We ran harmonic transition-state theory on r2SCAN+rVV10//rev-vdW-DF2 on HCOOH* → HCOO* + H* on Mo(110) precovered with 10.7 CO/nm² (1.12 nm² cell) (remark: the same calculation in rev-vdW-DF2 missed its lab check on clean surfaces' barriers; any barrier to entering the layer is left out) and found that its log10 of the reaction probability per collision from the gas (300 °C, if the layer doesn't block it) is -2.4. We ran harmonic transition-state theory on r2SCAN+rVV10//rev-vdW-DF2 on the bond-breaking step HCHO* → HCO* + H* on chlorine-precovered ruthenium (0001), 5.9 Cl nm⁻² (1.02 nm² cell) (remark: the same calculation in rev-vdW-DF2 missed its lab check on clean surfaces' barriers; any barrier to entering the layer is left out) and found that its log10 of the reaction probability per collision from the gas (300 °C, if the layer doesn't block it) is 0.0. When the reaction Ir(MeCp)(cod)* → Ir(cod)* + (MeCp)* on Ir(111) precovered with 5.6 CO per nm² (1.61 nm² cell, cod: 1,5-cyclooctadiene) is calculated with harmonic transition-state theory on RPBE//rev-vdW-DF2 (remark: DFT didn't follow the whole path; may be too fast, as any rise to the separated fragments isn't counted), the log10 of the reaction probability per collision from the gas (300 °C, if the layer doesn't block it) is -31.1. We ran harmonic transition-state theory on RPBE//rev-vdW-DF2 on CH3CH(CH3)OH* → CH3C(CH3)OH* + H* on Rh(111) precovered with 3.0 PF3/nm² (1.01 nm² cell) (remark: any barrier to entering the layer is left out; may be too fast, as any rise to the separated fragments isn't counted) and found that its log10 of the reaction probability per collision from the gas (300 °C, if the layer doesn't block it) is -14.7.